Computed values

| compound | system | functional | remark | reaction energy (final less initial state) [eV] |
|---|---|---|---|---|
| N vacancy near the interface of Si3N4 on polar Al0.25Ga0.75N surfaces | 5.3 Å into the amorphous Si3N4 from interface 2, the N face, (000-1), of Al0.25Ga0.75N against Si3N4, total charge +2, reaction: H in the N vacancy → the vacancy + H on a nearby anion | HSE06 | one path at one site in one model; the products have a lower arrangement; not checked against measurements | 0.39 |
| a Si dangling bond (backed by two O and one Si) near the interface of SiO2 on Si0.75Ge0.25(110) strained to Si | 1.4 Å into the amorphous SiO2 from interface 1, total charge 0, reaction: Si• + H2S → Si-SH + H | HSE06 | one path at one site in one model; the bonds that change differ from those named; the released atom ends up bonded, not free; an end point may not be fully relaxed; the path dips below its start; not checked against measurements | -1.30 |
| SiO2 on strained Si0.5Ge0.5(001), lattice-matched in-plane to Si | Si dangling bond (backed by two Si and one Ge, a centre of the Pb family) near the interface, 0.9 Å into the Si0.5Ge0.5 from interface 1, total charge 0, reaction: Si• + HF → Si-F + H | HSE06 | one path at one site in one model; the released atom ends up bonded, not free; an end point may not be fully relaxed; the path dips below its end; not checked against measurements | 0.03 |
| an O dangling bond (backed by one Hf) near the interface of amorphous HfO2 on monolayer MoS2 | 1.4 Å into the amorphous HfO2 from interface 1, total charge 0, reaction: O-H + H′2 → O-H′ + HH′ | HSE06+D3(BJ) | one path at one site in one model; not checked against measurements | 0.00 |
| regular near-interface Si-N bond for nitrided SiO2 on polar-face 4H-SiC | 0.3 Å into the amorphous SiO2 from interface 1, the Si face, (0001), of 4H-SiC against nitrided SiO2, total charge 0, reaction: Si-N + HF → Si-F + H-N | r2SCAN+rVV10 | one path at one site in one model; an end point may not be fully relaxed; the path dips below its start; not checked against measurements | 0.41 |
| gallium dangling bond back-bonded to three nitrogen atoms near the interface of SiO2 on polar GaN faces | 0.7 Å into the GaN from interface 1, the Ga face, (0001), of GaN against SiO2, total charge 0, reaction: among the atoms of Ga-H + H2O, a step that breaks Ga-H and O-H and forms Ga-O, Ga-H and H-H | HSE06 | one path at one site in one model; not checked against measurements | 1.01 |
| normal Si-Si bond in the near-interface region of SiO2 on (001)-oriented Si (model 3) | 1.6 Å into the Si from interface 1, total charge 0, reaction: Si-Si + HCl → Si-Cl + H-Si | RPBE | one path at one site in one model; not checked against measurements | 0.60 |